Calculated properties

[optB88-vdW//rev-vdW-DF2] Zn(N(CH3)2)(C2H5) adsorbed on Mo(110) (remark: the same calculation in rev-vdW-DF2 missed its lab check): E_ads (negative if bound) = -2.76 eV, E_form using solid Zn and CH4, NH3 and H2 gases as references = 1.65 eV
[r2SCAN meta-GGA] amorphous InGaZnO4 cooled from the melt at 3 K/ps, O atom (bonded to 3 Ga; 3.16 Å from the defect) at an O vacancy holding two H (charge +2; as one H on metal and a hydroxyl; the missing O was bonded to 2 In and 1 Zn; nearest metals In at 2.1 Å, Zn at 2.1 Å, In at 2.2 Å, Ga at 2.9 Å and Zn at 3.4 Å) (remark: not checked against measurements; a learned potential made the glass; without the cell's charged background, about 0.2 eV higher per unit of positive charge; with the core hole its sign may differ): initial-state O 1s binding energy relative to the average for oxygen in the defect-free film = 1.17 eV, change in the atom's initial-state O 1s binding energy on introducing the defect = 0.17 eV